Computed values

PbSn2ZnS4 (space group Cm), -1.5% biaxial strain in the (100) plane | HSEsol | computed lowest direct bandgap 1.498 eV | energy difference ΔE with respect to the unstrained lattice 1.967 meV per atom | average in-plane normal stress (+ tensile, − compressive) -0.879 GPa
Rh5Ni (space group P4/mmm) | DFT-PBEsol (remark: without LO-TO splitting) | ω_max(Γ) 259 cm⁻¹
orthorhombic Mo2CuB2 (space group Immm, No. 71) | DFT (LDA) | DOS within ~0.2 eV of EF 0.385 states/eV per atom
monoclinic Sr2ZrSnO6 (space group C2/m, No. 12) | rigid-ion Morse (force field) | volume per atom 14 Å3/atom
rhombohedral ScZnAsO (space group R-3m, No. 166), constrained to the YZnAsO lattice | HISS | computed lowest direct bandgap 1.173 eV
trigonal BaTiAs2S8 (space group P-3, No. 147) | DFT-HSE06 | computed energy band gap 1.4 eV
monoclinic IrSnS (space group P2_1/c, No. 14) | DFT-HSE06 | me* 1.88 m_e
tetragonal Li2CaOTe (space group P4/mmm, No. 123) | BLYP | volume per atom 18 Å3/atom
monoclinic ordered Na0.5Li1.5ZrSe3 (space group C2, No. 5) | DFT-HSE06 (remark: doubtful: it includes the strain energy of another functional's geometry) | formation energy referenced to the C2/m phases of Na2ZrSe3 and Li2ZrSe3 8.078 meV per atom
blue gold (AuIn2), under biaxial strain of +0.5% in the (110) plane | DFT (LDA) (remark: without LO-TO splitting) | ω_max(Γ) 139 cm⁻¹
tetragonal TaAsO5 (space group P4/nmm, No. 129) | DFT-PBEsol | min. optical phonon freq. at Γ (imag. as negative) -62.75 cm⁻¹ | mean electronic dielectric constant ε∞ 4.413 | directionally averaged long-wavelength refractive index 2.101 | optical birefringence (extraordinary minus ordinary) 0.063
monoclinic Ga3In2Bi3Sb2 (space group C2, No. 5) | DFT-HSE06 | E_f -0.1 eV per atom